Computed values

1. orthorhombic magnesium difluoride (MgF2) (Imma), neutral F-site vacancy (3-fold site), 24-atom supercell: DFT (LDA) total magnetization of the cell 1 μB, largest local spin magnetic moment μ_spin 0.038 μB
2. hexagonal niobium tungsten molybdenum selenide (NbWMo2Se8) (P-6m2): r2SCAN+D3(BJ) near-Fermi-level density of states (DOS, window half-width ≈ 0.4 eV) 0.223 states/eV per atom
3. monoclinic HfGeSi4N8 (Pm): MACE-MPA-0 (machine-learned potential) atomic volume 11.9 A^3/atom
4. PbSn3O8 (Cmmm): PBE+D3(BJ) calculated minimum direct band gap 0.215 eV